{"compound": "rhombohedral FeNiSb₂Ti₂", "space_group": "R3m, #160", "method": "r2SCAN with spin–orbit coupling", "remark": "The undoped crystal's own electrons and holes change the coefficient by 10 μV/K or more up to 10¹⁹ per cm³ at 900 K, and the second set's often at heavier doping and lower temperature too. Those values hang on the gap, and on giving electrons and holes the same relaxation time. HSE06 gives these bands a gap of 1.50 eV", "intrinsic conductivity per unit relaxation time (σ/τ) at T = 600 K [×10¹⁸ per Ω m s]": 0.00056, "intrinsic conductivity per unit relaxation time (σ/τ) at T = 900 K [×10¹⁸ per Ω m s]": 0.031}
{"compound": "rhombohedral As₂STe₂", "space_group": "R3̄m, #166", "method": "r2SCAN with spin–orbit coupling", "remark": "The undoped crystal's own electrons and holes change the coefficient by 10 μV/K or more up to 10¹⁸ per cm³ at 600 K and up to 10¹⁹ at 900 K, and the second set's often at heavier doping and lower temperature too. Those values hang on the gap, and on giving electrons and holes the same relaxation time. r2SCAN usually makes a gap too narrow. HSE06 gives these bands a gap of 0.81 eV", "undoped electrical conductivity over relaxation time along the a axis at 600 K [×10¹⁸ per Ω m s]": 0.033, "undoped electrical conductivity over relaxation time along the a axis at 900 K [×10¹⁸ per Ω m s]": 0.45, "c-axis electrical conductivity per relaxation time σ/τ of the undoped material at 600 K [×10¹⁸ per Ω m s]": 0.011, "c-axis electrical conductivity per relaxation time σ/τ of the undoped material at 900 K [×10¹⁸ per Ω m s]": 0.15}